Si vacancy near the SiO2/Si0.75Ge0.25(001) interface (Si0.75Ge0.25 strained to Si), 3.5 Å into the Si0.75Ge0.25 from interface 1 by HSE (remark: one site in one model; one charge is only metastable; the defect moves or rebonds away from this site; a nearby site is lower; a lower state of another sort isn't counted; includes a wider rearrangement of the stack; this method missed its lab check) => +2/0 trap level above the Si0.75Ge0.25 valence band edge -0.19 eV
B on Si's site with added H near the interface of pseudomorphic Si0.75Ge0.25 on Si(001), 7.5 Å into the Si from interface 1 by HSE (remark: one site in one model; a metastable level; the passivant doesn't stay bonded at the defect; this method missed its lab check) => -1/-2 trap level above the Si0.75Ge0.25 valence band edge 0.45 eV